Simulation summary

Formula  Space group  System  Theory  Remark  Result
amorphous oxide of In and Ga in the atomic ratio 1:1  -  Ga atom (bonded to 6 O; 3.33 Å from the defect) at interstitial H (charge +1; as a hydroxyl; nearest metals Ga at 2.4 Å, In at 2.6 Å, In at 2.6 Å, In at 2.7 Å and In at 2.9 Å)  HSE06 on r2SCAN geometries  such values missed their lab check; a learned potential made the glass  gallium-71 quadrupolar coupling C_Q 19.4 MHz
the aqueous oxidation of the Si-H bond of SiH-H on an edge of a ten-atom cage cut from silicon and capped with H, as on a (100) face (a cluster model of silicon) by ClO⁻  -  3 further explicit waters, etchant at 1 mol/L, multistep oxidation  ωB97M-V/SMD//B3LYP-D4  this method missed its lab check  electronic energy change on forming the reactant complex from the isolated reactants -37.6 kJ/mol; electronic energy of transition state 1 (silicon–oxygen bond formation) referenced to the infinitely separated reactants -24.0 kJ/mol; adduct-intermediate electronic energy measured from the reactants at infinite separation -20.8 kJ/mol; electronic energy of the second transition state relative to the separated reactants (H-O forms, Si-H breaks and O-Cl breaks) 32.4 kJ/mol; electronic energy ΔE of the product complex referenced to the free reactants -444.8 kJ/mol
tin segregated at the W(001)∥TiN(001) coincidence interface  -  one solute atom per 0.80 nm², matched at 8:9 surface cells, rotated by 45°, TiN strained by -0.2% and -0.2%  RPBE  the same calculation in r2SCAN missed its lab check; an idealized interface, with no sites tried inside the TiN  Rice-Wang change in work of separation per solute atom, solute on the TiN fracture surface (negative if embrittling) 0.67 eV
galena (PbS)  Fm-3m  interstitial As  r2SCAN+rVV10 with HSE06 band edges  a lower state may be missing; a further charge may be stable; this method missed its lab check  lowest stable defect charge state -1 e
Si(111)-H (one H per top Si atom) with F substituted for H at 5.2 nm⁻²  -  one impact of a neutral 25 eV Ar atom, incident along the normal, aimed at a point 0.1 Å from the highest Si atom, on a line that passes 0.10 Å from H 1.5 Å above the top and 0.10 Å from Si at the top, slab at 0 K, depths below the host's highest atom, negative above it  r2SCAN molecular dynamics  one trajectory, not a mean  kinetic energy of the target slab 35.3 fs into the simulation 8.95 eV; kinetic energy of the target slab 46.9 fs into the simulation 12.15 eV; kinetic energy of the target slab 114.7 fs into the simulation 3.79 eV; kinetic energy of the target slab 195.7 fs into the simulation 2.79 eV; kinetic energy of the target slab 249.7 fs into the simulation 2.78 eV; kinetic energy of the target slab 291.7 fs into the simulation 2.52 eV
amorphous In-Ga-Zn oxide (In:Ga:Zn = 2:3:1)  -  O atom (bonded to 3 In; 3.59 Å from the defect) at an O vacancy with one H 2.9 Å away (charge -1; as H on metal; the missing O was bonded to 1 In and 2 Ga; the metals nearest to the vacant site are Ga at 1.4 Å, Ga at 1.6 Å, In at 2.2 Å, Ga at 2.8 Å and Ga at 3.5 Å)  DFT-r2SCAN  not checked against measurements; a learned potential made the glass; metals trap two of the electrons, and in HSE06 such forms are almost never as stable as charge +1; without the cell's charged background, about 0.2 eV higher per unit of positive charge; with the core hole its sign may differ  O 1s BE shift (initial state only) vs. mean O BE of the defect-free film -0.52 eV; initial-state chemical shift of the O 1s XPS binding energy from the same atom's defect-free value -0.08 eV
β-Si3N4(0001) with no adsorbed species  -  band of the C-C stretch of CH3 bonded to C (mixed with the N-C stretch of CH3 bonded to N; the 2nd highest in wavenumber of 3 such; 2 modes per cell) at the reacting site after the step Hf(NEtMe)4 → Hf(NEtMe)3* + NEtMe*, 1.5 nm² cell  r2SCAN+rVV10  such values missed their lab check in r2SCAN+rVV10; the product may have lower forms  intensity-weighted average harmonic wavenumber 1001 cm⁻¹; vibrational wavenumber in the harmonic approximation with hydrogen exchanged for deuterium 828 cm⁻¹
amorphous SiO2 surface at a coverage of 4.1 OH per nm²  -  O atom (in C2H7O3Si; bonded to C and Si) of the adsorbed product of the step O-Si(OMe)3* + H2O → O-Si(OH)(OMe)2* + MeOH (earlier: Si(OMe)4 binds at O-H and loses OMe as MeOH), coverage 0.69 per nm²  r2SCAN ΔSCF on r2SCAN+rVV10 geometries  not checked against measurements; one small patch, and a learned potential made the glass; the surface is metastable, as it has a lower form; the product may have lower forms  core-level O 1s binding-energy shift (relative to O bonded to C and Si in gaseous Si(OMe)4) 0.02 eV; initial-state part of the O 1s shift (relative to O bonded to C and Si in gaseous Si(OMe)4) 0.47 eV; final-state (screening) part of the O 1s shift (relative to O bonded to C and Si in gaseous Si(OMe)4) -0.45 eV
amorphous In-Ga-Zn oxide (In:Ga:Zn = 3:1:1)  -  O atom (bonded to 2 In, 1 Ga and 1 Zn; to 1 In, 1 Ga and 1 Zn without the defect; 2.83 Å from the defect) at an O vacancy holding one H (charge -1; as H on metal; the missing O was bonded to 2 In and 2 Zn; nearest metals Zn at 1.7 Å, In at 2.2 Å, Zn at 2.3 Å, In at 2.6 Å and Zn at 3.7 Å)  HSE06 on r2SCAN geometries  such values missed their lab check; a learned potential made the glass; it may ionize in a larger cell; metals trap two of the electrons, and in HSE06 such forms are almost never as stable as charge +1  C_Q(¹⁷O) 1.67 MHz
ordered AlSb0.125As0.875  F-43m  point defect W_i, an ordered alloy, in the growth that favours it most, with chemical potentials relative to the elements of 0 eV for W  r2SCAN with HSE06 band edges  a lower state may be missing; not checked against measurements  defect formation energy ΔHD,q (q = +2, EF = EV) 2.77 eV; defect formation energy ΔHD,q (q = +1, EF = EV) 3.14 eV; defect formation energy ΔHD,q (q = 0, EF = EV) 4.20 eV; E_form (EF at midgap) 3.97 eV
hydrogen interstitial (H_i) in the vicinity of the interface between HfO2/SiO2 and Si0.75Ge0.25(001) coherently strained to silicon  -  1.3 Å into the amorphous SiO2 from interface 1, the upper (001) face of Si0.75Ge0.25 against SiO2, bonded to 1 Si at charge +1, bonded to 1 Si at charge -1  DFT-r2SCAN  one site in one model; its rebonding leaves an atom further out short of a bond; not converged with the cell's size; the same calculation in HSE06 missed its lab check  effective correlation energy U_eff at charge state 0 -0.34 eV
gas-phase abstraction Sc(Me-amd)Cp2 + H → Sc(CH3NC(CH3)NCH2)Cp2 + H2  -  Me-amd: N,N'-dimethylacetamidinate  r2SCAN-D4//ωB97X-D3(BJ)  the same calculation in ωB97M-V missed its lab check on activation energies  activation enthalpy at 298 K relative to the separated reactants on the doublet surface -24.7 kJ/mol
TaTiN2  I41/amd  point defect In_Ta, an ordered alloy  PBEsol on r2SCAN geometries  not checked against measurements  solution energy of In relative to bulk In and bulk Ta 4.35 eV
4H-silicon carbide  -  O_C-Sc_Si, 4H polytype, charge 0, spin 1/2, on the hexagonal site of C and the quasi-cubic site of Si, about C1 symmetry  r2SCAN on HSE06 geometries  -  total net spin on carbon atoms 0.20 electrons; total net spin on oxygen atoms 0.10 electrons; total net spin on scandium atoms 0.09 electrons; total net spin on silicon atoms 0.61 electrons
HfB2 (hafnium diboride)  P6/mmm  Zn diffusion via vacancies, on Hf's site, paired with a vacancy of Hf  RPBE on r2SCAN geometries  not checked against measurements; may not be converged with the cell's size  vacancy–solute binding energy, positive for attraction -0.18 eV
freestanding (0001)-oriented film of wurtzite GaN (P63mc, 6 cation layers thick)  -  2×2 cell, with 4 × (Cl⁻ added on the positive face and H⁺ added on the negative face) per 35 Å² cell  r2SCAN+rVV10  not checked against measurements; the relaxation didn't fully converge; includes the effect of the field from its faces' net charge  surface excess stress per side of the slab, parallel to the 6.37 Å cell axis (negative if compressive) -1.29 N/m; half the slab's total excess 2D stress perpendicular to the 6.37 Å lattice vector (tensile positive) -1.27 N/m; excess shear stress abs(σ12) per slab surface (axis 1 along the 6.37 Å lattice vector) 0.00 N/m
RuO2  P42/mnm  interstitial F, most stable site, F next to 3 Ru and 4 O, host O displaced off the lattice sites  DFT-r2SCAN  run without spin, though r2SCAN would give the crystal moments  shortest F-Ru interatomic distance 2.04 angstrom; shortest F-O interatomic distance 2.09 angstrom; off-centre distance of fluorine from the closest ideal oxygen site (vacated) 1.39 angstrom
the reaction SiH3Cl* → SiH3* + Cl* on Si-terminated MnP-type RhSi(011) (axes b < a < c) precovered with 10.1 F per nm²  -  1.58 nm² cell  harmonic transition-state theory on optB88-vdW//rev-vdW-DF2  the same calculation in rev-vdW-DF2 missed its lab check on clean surfaces' barriers; the surface itself rearranges; the layer rearranges into a lower form than its reference; an adsorbed state may be short-lived; the layer has a lower arrangement that the search missed; the barrier may be too high, as the path starts above the reactants' lowest state; counts from the reactant's rearranged layer; the top may be too high, as its layer is in a higher form than the reactant's; may include a further rebuilding of the surface; a lower path, on which other bonds change too, may exist; DFT didn't follow the whole path  log10 k_fwd (s⁻¹) at 200 °C -23.5; log10 k_fwd (s⁻¹) at 300 °C -17.3; log10 k_fwd (s⁻¹) at 400 °C -12.8
GeS2 in non-crystalline form  -  reaction Ge-S + NH3 → Ge-NH2 + H-S of one molecule with one Ge-S bond, at one 2.14 Å bond picked for a low transition state, with the attacked Ge bonded to 3 S, and the leaving S to 2 Ge at an angle of 100° to the bond  r2SCAN+rVV10  not checked against measurements; a learned potential made the glass  relative energy ΔE of the reactant complex (free gas + empty glass = 0) -1.95 eV
Sc(Me-amd)3 adsorbed on Al/Sc-terminated Al3Sc(111) precovered with 2.5 CH3CH(CH2)CH3 per nm²  -  2.03 nm² cell, Me-amd: N,N'-dimethylacetamidinate  RPBE//rev-vdW-DF2  the same calculation in rev-vdW-DF2 missed its lab check on clean surfaces  energy of adsorption (negative = exothermic) 2.57 eV; adsorption energy penalty vs. the clean surface (positive = weaker binding) 2.33 eV
Si0.5Ge0.5(100)-(2×1), with one Cl on each dimer atom  -  etch step Cl(g) → Cl (on its neighbour Si), with none of the surface's bonds parted (the first reaction of Cl• near the Ge-Si back bond of (*Si)2(*SiCl)GeCl), near the site: one Si atom starts bonded to Si at 2.35, Ge at 2.38, Ge at 2.40, Ge at 2.40 Å, 1.22 nm² cell  rev-vdW-DF2//r2SCAN+rVV10  not checked against measurements; one random arrangement of the alloy; without the halogen atom's spin-orbit coupling  energy of adsorption before the reaction step (negative if bound) -0.44 eV
bilayer of BiTeI (Te-Bi-I from the bottom) on BiTeI (I-Bi-Te from the bottom) in AcB CbA stacking  -  sites lettered from the bottom, anions in capitals  rev-vdW-DF2  not checked against measurements  interlayer C-mode frequency (rigid-layer approximation) 10.6 cm⁻¹; layer-breathing mode (LBM) frequency for rigid layers 22.2 cm⁻¹
hydroxylated monoclinic ZrO2(-111) with 2.3 terminal OH, 2.3 bridging OH and 2.3 H2O per nm²  -  etch step *Zr + *OH + HCl(g) + H2O(g) → *Zr-Cl + H2O(g) + H2O(g) (HCl turning OH into H2O, with H2O as the proton's relay), 1.33 nm² cell  rev-vdW-DF2//r2SCAN+rVV10  not checked against measurements  energy change on co-adsorbing the two unreacted molecules (negative means bound) -1.25 eV; relative energy of the separated products (separated reactants = 0) -0.37 eV; overall reaction energy at the best site identified (reactants and products both separated) -0.44 eV; relative energy of the adsorbed product state (separated reactants = 0) -1.84 eV; desorption energy E_des of both gas-phase products 1.47 eV
Sn-alloyed RP Sr5Ti4O13 (2 Ti → Sn per 2 f.u.)  -  lowest arrangement found, stress-free, space group Aea2, the ideal Ruddlesden-Popper cell's axes a ≤ b, single domain at 0 K and fixed strain  r2SCAN+rVV10 with PBEsol's Born charges and ε∞  this method missed its lab check; a very soft mode makes the permittivity uncertain along one axis; functionals disagree over twofold along one direction; functionals disagree on whether it's polar; its symmetry isn't settled  smallest eigenvalue of the static dielectric tensor 26.7; median eigenvalue of the static permittivity tensor εs 1660; maximum static dielectric eigenvalue ε_max 2270